DFT results

compound & space group & system & theory & average DOS within approximately ±0.4 eV of the Fermi level [states/eV per atom] \\
\hline
intermetallic LaFeSn3 & #107 & Ni substitutional on Fe, 1 of 5 replaced & AM05 & 0.548 \\
TiSbTe & #12 & neutral Sb vacancy defect, cell size N_atoms = 30 & r2SCAN+D3(BJ) & 0.395 \\
HfTi3C2 & P63/mmc & neutral N interstitial, 48-atom cell & r2SCAN+SOC & 0.537 \\
Pd2AuZn6 & P-62m & neutral Pd-on-Zn antisite (12-fold site), 27-atom cell & WC & 0.319 \\